Calculated properties

| formula | symmetry | functional | ΔH_f [eV per atom] |
|---|---|---|---|
| V₂Rh₃Zn | P4/mmm, #123 | DFT-r2SCAN | -0.46 |
| Rb3LiOsO4 | C2/c | DFT-r2SCAN | -1.54 |
| NaTl₂SbO₆ | R3, #146 | DFT-r2SCAN | -1.26 |
| Ba₃CrN₄ | Pbca, #61 | DFT-r2SCAN | -1.03 |
| NbCu3 | Pmmn | DFT-r2SCAN | 0.08 |
| Th₂Fe₂Sn₂C | C2/m, #12 | DFT-r2SCAN | -0.36 |
| KF₃ | P2₁2₁2₁, #19 | DFT-r2SCAN | -1.56 |
| Ta₂RuPd | P4/mmm, #123 | DFT-r2SCAN | -0.28 |
| Ti₄CuC₃ | P6₃/mmc, #194 | DFT-r2SCAN | -0.75 |
| HfCoRhPt | Pmmm, #47 | DFT-r2SCAN | -0.77 |
| Rb3PrBi2Se6 | C2/m | r2SCAN+rVV10 | -1.28 |
| YCoGe₃ | I4mm, #107 | DFT-r2SCAN | -0.47 |